First-principles data

| crystal | case | theory | remark | most stable charge state over the full Si bandgap [e] |
|---|---|---|---|---|
| SiO2 on Si(001) | Si dangling bond (backed by three Si, a model of the Pb1 centre) with added F near the interface, 0.7 Å into the Si from interface 2 | HISS | one site in one model; shallow levels aren't counted; a lower structure may be missing | 0.00 |
| an N dangling bond (backed by two Si) with O in place of the N near the interface of Si4O5N2 on Si(001) | 4.5 Å into the amorphous Si4O5N2 from interface 2 | HISS | one site in one model; shallow levels aren't counted | 0.00 |
| complex of H with a Si dangling bond (three Si neighbors) in the vicinity of the Si(001)/HfO2 interface | 0.7 Å from the bottom HfO2/Si(001) interface (interface 2), on the Si side | r²SCAN | one site in one model; shallow levels aren't counted; a lower structure may be missing | 0.00 |
| O interstitial near the interfaces of a HfO2/SiO2/Si(001) gate stack | 3.5 Å into the Si from interface 1, the upper (001) face of Si against SiO2, bonded to 2 Si at charge 0 | HISS | one site in one model; shallow levels aren't counted | 0.00 |
| an N dangling bond (backed by two Si) with added F near the interface of Si3N4 on Si(001) | 0.6 Å into the amorphous Si3N4 from interface 2 | HISS | one site in one model; shallow levels aren't counted; a lower structure may be missing | 0.00 |
| an N dangling bond (backed by two Si) with added H near the interface of Si2N2O on Si(001) | 4.6 Å into the amorphous Si2N2O from interface 1 | r²SCAN | one site in one model; shallow levels aren't counted; a lower structure may be missing | 0.00 |
| an O vacancy near the interface of Hf0.5Zr0.5O2/SiO2 on Si(001) | 1.8 Å into the amorphous Hf0.5Zr0.5O2 from interface 3, the second interface of SiO2 with Hf0.5Zr0.5O2, at a site bonded to 1 Hf + 1 Si | HSE | one site in one model; shallow levels aren't counted | 0.00 |